* quartz (silica) (P3221, trigonal), substitutional Os on the Si site (OsSi), charge -1, spin 3/2, about C2 symmetry, nucleus: Os with 4 O at 1.93 to 1.94 Å, part of the defect and with the most spin: DD-PBE0 on HSE06 geometries (remark: transition-metal guests' couplings missed their lab check; much of the isotropic part may be the PAW potential's error; the PAW potential made test molecules' isotropic parts too large; the orbital term is left out, and may be large; the isotropic part lacks core polarization) isotropic part of the ¹⁸⁹Os hyperfine tensor -463 MHz
* cubic diamond (carbon), Os on a lattice site (OsC), charge +1, spin 1/2, about D2d symmetry, nucleus: Os with 12 C at 1.83 to 2.59 Å, part of the defect and with the most spin: DD-PBE0 on HSE06 geometries (remark: transition-metal guests' couplings missed their lab check; much of the isotropic part may be the PAW potential's error; the PAW potential made test molecules' isotropic parts too large; the orbital term is left out, and may be large; the isotropic part lacks core polarization) isotropic part of the ¹⁸⁹Os hyperfine tensor -155 MHz